DFT results

- bare Mo(110) versus dried amorphous SiO2, with strained, exposed Si and 1.4 free OH per nm², initial uptake of MoCl5 after the inhibitor (dimethylamino)trimethylsilane (100 Pa; a layer with a one-molecule gap in each cell wherever it stays, which leaves dried SiO2 with none), partial pressure of the precursor: 10 Pa: transition-state theory on r2SCAN+rVV10 (no better than guessing on published processes) (remark: this method missed its lab check on sticking probabilities; first steps on ideal surfaces, not a film's selectivity; one patch of a glass that a learned potential made; the slab has a lower form; this approach missed its lab check on selectivity; uptake on Mo(110) may be too high; uptake on dried SiO2 may be too high) log10 of the uptake rate on Mo(110) over that on dried SiO2 (250 °C) 0.0, log10 of the uptake rate on Mo(110) over that on dried SiO2 (400 °C) 0.0, log10 of the uptake rate on Mo(110) over that on dried SiO2 (550 °C) 0.0